Simulation summary

crystal & space group & functional & remark & calculated band gap [eV] & measured \\
\hline
Bi2MgSnO6 & P21/c, No. 14 & HSE06 & - & 4.04 & - \\
SiAs4Se8 & C222, No. 21 & HSE06 & - & 2.29 & - \\
Bi4Ge3O12 & I-43d & HSE06 & - & 4.96 & band gap = 4.1 eV (eulytite, 298 K, approximate) \\
ScSbSe & P4/nmm, No. 129 & HSE06 & - & 0.00 & - \\
Bi2Sn2Te5 & P-3m1, No. 164 & HSE06 & without spin-orbit coupling & 0.70 & - \\
PbMn2O6 & P-31m, No. 162 & HSE06 & - & 2.25 & - \\
ScInS3 & R3m & optB86b-vdW & - & 1.41 & - \\
Sr4BiAsO & I4mm & DD-r²SCANH with spin-orbit coupling & - & 1.61 & - \\